Computed values

[GGA-PBEsol] Ti-W-Zn compound Ti3WZn2 (P4/mmm, tetragonal): ρ(300 K) = 36.2 uOhm cm